bare WC(0001), ending in W, Mo(CO)6 adsorbed, 0.88 nm² cell by r2SCAN+rVV10 -> d(C_ads–W_surf), shortest 1.97 Å, d(O_ads–W_surf), shortest 2.13 Å, largest C-O bond stretch on adsorption 17 %, net Bader charge on the adsorbed molecule -3.41 e
W(110) surface covered by half a monolayer of oxygen on triply coordinated sites in a (2×1) pattern, Mo(CO)6 adsorbed, A = 1.13 nm² per cell by r2SCAN+rVV10 (remark: a bond of the adsorbed molecule is much longer than in the gas) -> d(C_ads–W_surf), shortest 2.13 Å, d(O_ads–W_surf), shortest 2.08 Å, d(Mo_ads–W_surf), shortest 3.33 Å, largest C-O bond stretch on adsorption 23 %, net Bader charge on the adsorbed molecule -1.21 e